Calculated properties

Within HSE06, Ni10InSn5 [Immm] is found to have a mean density of states in a window of roughly ±0.4 eV centred on EF of 0.364 states/eV per atom.

Within HISS, CuAl2-type NiTa2 is found to have a mean density of states in a window of roughly ±0.4 eV centred on EF of 0.639 states/eV per atom.

Within r2SCAN, tetragonal VNb2O6 [#136] (remark: not the ground state) is found to have a mean density of states in a window of roughly ±0.4 eV centred on EF of 0.274 states/eV per atom, a spin polarisation near the Fermi level of 72.05 % and a largest local magnetic moment (spin contribution) of 2.029 Bohr magnetons.

Within r2SCAN+rVV10, vanadium-site Nb in rhombohedral MoV3Ta2 [#166] (1 in 12) (remark: doubtful: the average over energy may be far from the value at the Fermi level itself, and can even change the other way) is found to have a mean density of states in a window of roughly ±0.4 eV centred on EF of 0.642 states/eV per atom.

Within r2SCAN+SOC, Sb substituting for Ti in Ti2C [I41/amd] (1 in 16) is found to have a mean density of states in a window of roughly ±0.4 eV centred on EF of 0.555 states/eV per atom.

Within PBEsol, Sn substituting for Ge in Sr2Rh5Ge4 [Fmmm] (1 in 12) is found to have a mean density of states in a window of roughly ±0.4 eV centred on EF of 0.379 states/eV per atom.

A neutral Pd-on-Zr antisite defect in hexagonal AgPdZr [#194] (36-atom cell) was studied in HSE06, where its mean density of states in a window of roughly ±0.4 eV centred on EF equals 0.566 states/eV per atom.

Within HSE06, Zn-site Hg (next to 1 Rh, 9 Ti and 4 Zn) in tetragonal Zn2RhTi3 [#99] (1 in 8) is found to have a mean density of states in a window of roughly ±0.4 eV centred on EF of 0.458 states/eV per atom.

hexagonal Ir3Hf5 [#193] was studied in HSE12, where its mean density of states in a window of roughly ±0.4 eV centred on EF equals 0.635 states/eV per atom.

Within HISS, a neutral Sb monovacancy in tetragonal Ga2Ni5Sb [#139] (32-atom cell) is found to have a mean density of states in a window of roughly ±0.4 eV centred on EF of 0.344 states/eV per atom.

A neutral F monovacancy in trigonal OsRb2F6 [#164] (27-atom cell) was studied in HSE06, where its mean density of states in a window of roughly ±0.4 eV centred on EF equals 0.001 states/eV per atom, its total spin moment ms of the cell equals 7 Bohr magnetons and its largest local magnetic moment (spin contribution) equals 1.728 Bohr magnetons.

Within PBEsol, trigonal TiNbTaBa3O9 [#156] is found to have a mean density of states in a window of roughly ±0.4 eV centred on EF of 0.232 states/eV per atom and an E_mix (ref. Ba3Ta2TiO9 and Ba3Nb2TiO9, both P-3m1) of -2.392 meV atom⁻¹.